First-principles data

Formula  Space group  System  Theory  Remark  Result
MgInAlO4  Imma  neutral Al vacancy, 28-atom cell  DFT (PBEsol)  -  calculated maximum bandgap in the neighbourhood of the Fermi energy 2.071 eV; calculated ε(lowest unoccupied) − ε(highest occupied) 0.000 eV
ZrTaC2(110)  P4/mmm, No. 123  6.9-Å-thick slab  DFT (PBE)  -  mean nearest-neighbour distance 2.233 angstrom; separation of the film's two opposite outermost atomic planes 4.662 angstrom; minimum atomic pair distance r_min 2.101 angstrom
tetragonal rutile vanadium(IV) oxide(100)  -  4.5-Å-thick slab  DFT (PBEsol)  -  DOS within ~0.2 eV of E_F 0.391 states/eV per atom; near-E_F spin polarization 96.96 %; maximum spin magnetic moment on a single atom 1.020 Bohr magnetons
NaLaO2 (sodium lanthanum oxide)  R-3m, No. 166  Zn incorporated on the Na sublattice (Zn_{Na}), sublattice concentration 1/7  DFT (PBEsol)  -  substitution energy 2.71 eV
ordered Ga0.2Al0.8N  R3m, No. 160  Sn incorporated on the Ga sublattice (Sn_{Ga}), sublattice concentration 1/4  DFT (PBEsol)  -  lattice parameter a 3.130 angstrom; c 38.44 angstrom; average bond length at the dopant site (4 nearest neighbors) 2.068 angstrom; lattice volume change on a per-atom basis 1.995 %
Ga8P3As3Sb2  Pm  neutral Ga vacancy (site 6 of 8), 32-atom cell, from the pure elements  DFT (LDA)  doubtful: it includes the strain energy of another functional's geometry  defect formation energy 2.61 eV
AsPTe3  C2/m  sheet, 2 layers  PBE+D3(BJ)  -  m_e* 0.07 m0
BaAuAs  P6_3/mmc, No. 194  La incorporated on the Ba sublattice (La_{Ba}), sublattice concentration 1/8  DFT (PBEsol)  -  lattice parameter a 4.523 angstrom; c 8.912 angstrom; average bond length at the dopant site (12 nearest neighbors) 3.366 angstrom; lattice volume change on a per-atom basis -2.000 %
In2GaSeS3  P3m1, No. 156  freestanding sheet, number of layers: 1  DFT (LDA)  -  calculated band gap 0.00 eV
GeSb2Se2Te2(10-11)  R-3m, No. 166  10.6-Å-thick slab  DFT (PBEsol)  -  ionisation energy 4.51 eV
Al2NP  P3m1, No. 156  -  DFT (LDA)  doubtful  G_H 61.74 GPa; Young's modulus E in the Hill approximation 157.9 GPa; second-order elastic constant C11 195.8 GPa; second-order elastic constant C12 79.24 GPa; second-order elastic constant C13 65.90 GPa; second-order elastic constant C33 261.1 GPa
ordered Si0.5Ge0.5  Cm, No. 8  neutral interstitial Si (Si_{i}), in the germanium-rich limit, using a cell of 36 atoms  DFT (LDA)  -  defect formation energy 3.75 eV